Computed values

Task: estimate the PBEsol ΔSCF on r2SCAN+rVV10 geometries result for a surface Co atom (bonded to H and 9 Co, and to O of the adsorbate; 0.1 Å above the adsorbate-free surface's top heavy atom) beside the adsorbed product of the step H2O → OH* + H* (H2O dissociates at a bond to H) on clean Co(0001) surface (adsorbate coverage of 1.19 per nm²) (remark: the product may have lower forms; about the mean of a spin-split line).
Answer: E_B(Co 2p3/2) − E_B(substrate Co 2p3/2) -0.18 eV